Computed values

compound; space group; case; theory; remark; result
α-quartz silicon dioxide; -; H_i–F_i, charge -1, spin 1/2, about C1 symmetry, nucleus: H with 1 Si at 2.18 Å and 3 O at 2.29 to 2.43 Å, part of the defect and with the most spin; HSE06; this charge is never the stable one; "smallest-magnitude principal value of the ¹H hyperfine tensor 1401 MHz; intermediate-magnitude principal value of the ¹H hyperfine tensor 1402 MHz; strongest principal component of the ¹H hyperfine interaction 1411 MHz"
amorphous In-Ga-Zn oxide (In:Ga:Zn = 5:1:3); -; "O atom (bonded to 1 In, 1 Ga and 2 Zn; 2.86 Å from the defect) at an O vacancy (charge +2; the missing O was bonded to 2 In, 1 Ga and 1 Zn; nearest metals In at 2.3 Å, In at 2.3 Å, Zn at 2.5 Å, Ga at 2.9 Å and In at 3.3 Å)"; r2SCAN; "such values missed their lab check; a learned potential made the glass; the structure isn't a minimum in HSE06; includes a lasting rearrangement of the glass"; "electric quadrupole coupling constant C_Q of the O-17 nucleus 3.06 MHz; EFG asymmetry parameter η 0.71"
amorphous InGaZnO4 (cooled at 270 K/ps); -; "In atom (bonded to 5 O; to 6 O without the defect; 2.64 Å from the defect) at an O vacancy (charge +2; the missing O was bonded to 2 In and 1 Zn; nearest metals Zn at 2.0 Å, In at 2.0 Å, In at 2.6 Å, Ga at 3.1 Å and Ga at 3.2 Å)"; r2SCAN; "such values missed their lab check, which had only other elements; a learned potential made the glass"; "QCC C_Q for In-115 175 MHz; EFG asymmetry parameter η 0.75"
vanadium mononitride; P-6m2; H_i, most stable site, H next to 3 V and 6 N; r2SCAN; -; "ħω_min of the three H normal modes (frozen host) 88 meV; energy quantum of the second-highest of the three localised hydrogen vibrations with the host held fixed 254 meV; highest vibrational mode energy ħω of H (host atoms fixed) 254 meV"
SrZrO3 (perovskite); -; (001) film at -2% biaxial strain, space group P21/m, pseudocubic axes a ≤ b, single domain at 0 K and fixed strain; LDA; not checked against measurements; "min. principal dielectric constant (static) 24.7; intermediate principal static dielectric constant 30.2; static dielectric constant κ along the highest-permittivity principal axis 39.6"
AlN(10-10) surface carrying 13.0 adsorbed fluorine atoms per nm², with no adsorbates beforehand; -; reaction 1/2 F2(g) → F(surface), 0.93 nm² cell; rev-vdW-DF2//r²SCAN+rVV10; "not checked against measurements; a rebuilt layer, which a real surface needn't reach; not fully relaxed"; "mean energy of reaction for building up this coverage from zero -3.87 eV; mean energy of reaction for raising the coverage from 8.6 per nm² to this value -3.38 eV"
product complex of the gas-phase protolysis Cu(Me-amd) + HCl → CuCl + HMe-amd; -; "singlet; HMe-amd: N,N'-dimethylacetamidine, Me-amd: N,N'-dimethylacetamidinate"; ωB97X-D3(BJ); -; "interatomic distance R(Cu-N) for the bond cleaved during the reaction 1.92 angstrom; Mayer bond order (MBO) of the Cu–N bond cleaved during the reaction 0.58; interatomic distance R(H-Cl) for the bond cleaved during the reaction 5.91 angstrom; Mayer bond order (MBO) of the H–Cl bond cleaved during the reaction 0.00; copper–chlorine distance for the bond that the reaction forms 2.11 angstrom; Mayer bond order (MBO) of the Cu–Cl bond created during the reaction 0.94"
amorphous In2O3; -; In atom (bonded to 7 O at 2.18 to 2.64 Å), defect-free, quenched sample 2; r²SCAN with semicore states; "such values missed their lab check, which had only other elements; a learned potential made the glass"; QCC C_Q for In-115 139 MHz
amorphous In-Ga-Zn oxide (In:Ga:Zn = 1:3:2); -; "In atom (bonded to 5 O; 3.46 Å from the defect) at interstitial H (charge -1; as H on metal; nearest metals Zn at 1.6 Å, Ga at 2.2 Å, Zn at 2.7 Å, Ga at 2.9 Å and In at 3.0 Å)"; LAK on r²SCAN geometries; "such values missed their lab check, which had only other elements; a learned potential made the glass; usually not the lowest form at this charge"; QCC C_Q for In-115 -291 MHz
In-Ga-O in the amorphous phase (In:Ga at. ratio 1:5); -; "Ga atom (neighbours O at 1.77, 1.84 and 1.93 Å; nearest metal Ga at 2.82 Å; 1.97 Å from the defect) with the most spin in its sphere at an O vacancy (charge +1; the missing O was bonded to 1 In and 2 Ga; nearest metals Ga at 1.5 Å, Ga at 2.0 Å, In at 2.5 Å, Ga at 3.3 Å and Ga at 3.6 Å)"; LAK on r²SCAN geometries; "a learned potential made the glass; this form is never the stable one in HSE06"; "s-orbital spin population in the atom's PAW sphere 0.065 electrons; p-orbital spin population in the atom's PAW sphere 0.091 electrons; spin-up minus spin-down d occupation in the atom's PAW sphere 0.011 electrons"
CH3 adsorbed on Mo(111); -; 1.2 nm² cell; rev-vdW-DF2; at best metastable in rev-vdW-DF2; "φ (coverage 11.6 nm⁻²) 4.35 eV; average net Bader charge on each adsorbate at 11.6 nm^-2 -0.46 e"
RuAl; Pm-3m; free-standing 1.9 nm thick (110) film, 9 atomic layers, with 7.9 N atoms/nm² adsorbed in an ordered layer on the top face, 300 K, current along [001]; RPBE on rescaled r²SCAN geometries; not checked against measurements; "G_ball/W 25.4 G₀/nm; area-normalized ballistic conductance 1.02 ×10¹⁵ S/m²; bulk-normalized ballistic conductance per area 0.825; (σ/τ)/(σ/τ)_bulk at equal constant τ 0.550"
the reaction SiN(C(CH3)(NCH3))(CH3)* → Me-amd* + Si* on Si-terminated CoSi2(111); -; Me-amd: N,N'-dimethylacetamidinate; r²SCAN+rVV10//rev-vdW-DF2; not checked against measurements; surface reaction energy ΔE, each adsorbate in its own cell 0.55 eV
N-doped monoclinic HfO2 (P21/c) with N on 3.12% of anion sites and charge-compensating vacancies on 1.56% of O sites; -; clamped to the polar phase's (111) plane at 0% biaxial strain, in its own lowest orientation, Hf32O61N2 cell; PBEsol; "not checked against measurements; the monoclinic phase is strongly distorted"; calculated electronic band gap (counting any defect levels) 3.44 eV
Ni_5 cluster on Ru(0001) with a 1/4 ML (2×2) O overlayer in hcp hollow sites; -; lowest heaped or upright form; r²SCAN+rVV10; the slab's magnetism may be an artefact; "shortest Ni-Ni distance in the cluster 2.26 angstrom; minimum distance to surface O atoms 1.92 angstrom; cluster net charge from Bader analysis 0.90 e; cluster-projected net spin moment, Hirshfeld scheme 4.2 μ_B; E_adh (vs. isolated cluster at its as-adsorbed geometry, positive if bound) 9.46 eV"
gas-phase reaction SiCl3(OtBu) → SiCl2(OtBu) + Cl; -; -; ωB97M(2)//PBE0-D3(BJ); -; bond dissociation enthalpy at 298 K 470.4 kJ/mol
indium(III) phosphide; F-43m; cleavage along a (110) plane decorated with H interstitials, 8.11 H per nm² or 2 per primitive cell of the plane, neutral cell, cut between atomic planes 2.09 Å apart, with In and P outermost on both sides; PBEsol on rescaled r²SCAN geometries; "not checked against measurements; the guests' form in the crystal is probably only metastable"; "change in the work of rigid separation from the pure host value, per hydrogen atom -0.05 eV; maximum traction under rigid separation (estimated at the r2SCAN peak-traction opening) 13.9 GPa; estimated change in peak cohesive stress (σ_max − σ_max,pure)/σ_max,pure at the r2SCAN peak-traction opening -2.6 %"
Ga-Zn-O in the amorphous phase (Ga:Zn at. ratio 1:5); -; "Zn atom (with a share of the trapped electrons; neighbours O at 2.05, 2.07 and 2.21 Å; nearest metal Zn at 2.50 Å; 2.33 Å from the defect) at interstitial H (charge -1; as a hydroxyl; nearest metals Zn at 2.3 Å, Zn at 2.4 Å, Ga at 2.5 Å, Zn at 2.5 Å and Zn at 2.6 Å)"; LAK ΔSCF on r²SCAN geometries; "not checked against measurements; a learned potential made the glass; it may ionize in a larger cell; metals trap two of the electrons, and in HSE06 such forms are almost never as stable as charge +1; includes a lasting rearrangement of the glass; without the cell's charged background, about 0.2 eV higher per unit of positive charge"; ΔEB(Zn 2p) with respect to the pristine-film Zn average -0.08 eV
anti-aligned PtS2 bilayer in the AbC AcB registry; -; under a vertical pressure of 4 GPa, sites lettered from the bottom, anions in capitals; r²SCAN+rVV10; not checked against measurements; calculated electronic band gap 1.12 eV
Ta(NtBu)(NEt2)3 adsorbed on bare NiSi(010), in the setting Pnma, whose b is the shortest axis; -; coverage 0.44 per nm², intact; vdW-DF2; "not checked against measurements; the slab relaxes otherwise than in r2SCAN+rVV10; the thin slab distorts; the surface is metastable, as it has a lower form"; adsorption energy E_ads (negative = exothermic) -0.82 eV
bare W(110); -; ordered monolayer of the thiol C12H23F3S (R-SH → RS* + ½ H2, R = 12,12,12-trifluorododecyl), 4.72 molecules per nm², 1 per cell; rev-vdW-DF2; "this kind of calculation missed its lab check; such changes were mostly too negative"; work function shift relative to the uncoated surface -0.80 eV
chain-C6 adsorbed on Ir(111); -; chain-C6: a chain of bare carbon atoms; rev-vdW-DF2; -; "shortest C–Ir bond length between adsorbate and surface 2.02 angstrom; maximum C-C bond length within the adsorbate 1.37 angstrom"
gaseous CoF2Cl; -; name: chlorodifluorocobalt; ωB97M-V//ωB97X-D3(BJ); -; 2S+1 (ground state) 5
wurtzite ZnO; P63mc; Mg on Zn's site, neutral, 1e20 defects/cm³, averaged over directions; PBEsol (partly with r²SCAN force constants) + T-matrix and Boltzmann transport; the same calculation in r2SCAN missed its lab check; "lattice thermal conductivity κL at 300 K for a boundary mean free path of 20 nm 9.61 W/(m·K); lattice thermal conductivity κL at 300 K for a boundary mean free path of 100 nm 18.6 W/(m·K); lattice thermal conductivity κL at 300 K for a boundary mean free path of 1000 nm 31.1 W/(m·K)"
monoclinic hafnia; -; N_O, on the O site with 3 Hf neighbours at a mean 2.08 Å, net spin 0 μB at charge +3 and 1 μB at charge +2, in a metastable form at charge +2; HISS + one-dimensional multiphonon theory with HSE06 coupling; "one charge is never the lowest (negative U); a lower electronic state was found; the carrier changes its orbital on the way; one vibration describes it poorly; the host also self-traps holes; the repulsion is overstated; such values missed their lab check badly, and real capture can be far faster"; direct non-radiative multiphonon capture cross-section for holes at 300 K, defect initially in charge state +2 1.6e-20 cm²
planar-constrained hexagonal h-AlN with 50% of the cations replaced by Y; -; stress-free, one quasi-random Al24Y24N48 cell; LDA; not checked against measurements; total energy relative to the wurtzite structure 114.3 meV per formula unit
LaRhSi; P213; r2SCAN structure; PBEsol; -; ρλ at constant λ 38.3 ×10⁻¹⁶ Ω m²
amorphous carbon-doped silicon oxide (SiCOH) with a methyl/Si molar ratio of one third (represented by Si30C10O55H30); -; one CO2 molecule, at one cell's lowest site, centred 3.04 Å from the nearest atom of the undisturbed glass, closest contact O to H 2.82 Å; r²SCAN+rVV10; "not checked against measurements; the glass is a bond-switching model"; "incorporation energy relative to the isolated gas species (negative if bound) -0.42 eV; zero-point energy correction to the solution energy 0.01 eV"
pre-reactive complex for MoOF4 + cyclo-(OSiH2OSiH2) → MoO(OSiH2OSiH2F)F3 (gas phase); -; "singlet; second reactant: a molecular model of a siloxane ring of two Si; surface modeled: silica"; PW6B95-D3(BJ)//ωB97X-D3(BJ); not checked against measurements; enthalpy minus the summed enthalpies of the isolated reactants, all at 298 K -75.2 kJ/mol
4H-SiC; P63mc; interstitial C next to interstitial O, 4H polytype, charge -1, spin 1/2, about Cs symmetry, nucleus: C with 4 Si at 1.83 to 1.94 Å, 3.13 Å from the atom with the most spin, mean of 2 alike; r²SCAN on HSE06 geometries; in a test radical the isotropic part was over 25% off the all-electron value; "isotropic HFCC for ¹³C 25.8 MHz; ¹³C anisotropic hyperfine parameter b (A∥ = a + 2b) 2.53 MHz"
the gas-phase dissociative ionization e⁻ + Bi(vinyl) → Bi + C2H3⁺ + 2 e⁻; -; -; B2GP-PLYP-D3(BJ)//ωB97X-D3(BJ); not checked against measurements; thermodynamic energy threshold E_thr at 0 K 10.74 eV
rutile stannic oxide; P42/mnm; Ga interstitial migration, path: the lowest for long-range travel along one line, charge +3; r2SCAN; not checked against measurements; "lowest eigenvalue of the saddle-point elastic dipole tensor relative to the orientation-averaged ground state (positive for lattice expansion) 2.5 eV; intermediate principal value of the saddle-point elastic dipole tensor relative to the orientation-averaged ground state (positive = expansive) 2.5 eV; max. principal value of the migration dipole tensor, transition state minus orientational average of the ground state (> 0 for expansion) 4.3 eV"